Simulation summary

bare TiN(100) vs. a-SiO2, σ(OH) = 4.1 nm⁻², initial uptake of RuO4 after the inhibitor CF3COOH (100 Pa; a layer with a one-molecule gap in each cell wherever it stays), precursor at 10 Pa by transition-state theory on optB88-vdW//r2SCAN+rVV10 (no better than guessing on published processes) (remark: r2SCAN+rVV10 missed its lab check on sticking probabilities; first steps on ideal surfaces, not a film's selectivity; one patch of a glass that a learned potential made; the limits are for a further step that takes 1 s or no time; the slab has a lower form; this approach missed its lab check on selectivity; uptake on TiN(100) is rough) => lower bound of log10 of the TiN(100)-to-SiO2 uptake-rate ratio at 150 °C 10.1, log10 of the TiN(100)/SiO2 uptake rate ratio, upper limit, at 150 °C 22.2